At the r²SCAN level, Sc₂Ta₂C₃N (I4/mmm) shows a ratio of the second-greatest to the greatest of the three principal plasma energies of 1, a share of sunlight that a flat surface absorbs of 55 %, a transmittance of daylight through a film 10 nm thick of 39 %, a plasmonic quality −ε1/ε2 at 633 nm of 0.00, a reflectance at 633 nm of 34 % and a contrast of the reflectance between polarisations at 633 nm of 5 points.
According to r²SCAN+D4, the (10-14) surface of Zr (R-3m) has a surface energy of 1.8 J/m². Measurements on Zr (α (hcp), P63/mmc) find a mean surface energy of 1.9 J/m².
At the r²SCAN level, BaPbSi (Pmn2₁) (temperature: 300) shows a lattice thermal conductivity in its best direction at 300 K by the Boltzmann equation in r2SCAN of 0.57 W/(m K), a mean lattice thermal conductivity with one isotope of each element at 300 K by the Boltzmann equation in r2SCAN of 0.48 W/(m K), a share of the heat-carrying phonons' scattering that is by four-phonon collisions at 300 K by the Boltzmann equation in r2SCAN of 7.5 %, a free path beyond which half of the heat is carried at 300 K by the Boltzmann equation in r2SCAN of 31.0 nm, a lattice thermal conductivity along a at 300 K by the Boltzmann equation in r2SCAN of 0.57 W/(m K) and a lattice thermal conductivity along b at 300 K by the Boltzmann equation in r2SCAN of 0.40 W/(m K).
At the r²SCAN+U level, Zr₂WO₆ (P4₂/nmc) shows a formation energy of -3.2 eV per atom.